Formula; Space group; Theory; Remark; Relative energy vs. the sphalerite-type polymorph [meV atom⁻¹]
CoN; P63mc; WC; doubtful: it includes the strain energy of another functional's geometry; 58.94
NiAs-type MgS; P6₃/mmc; r²SCAN; -; 0.070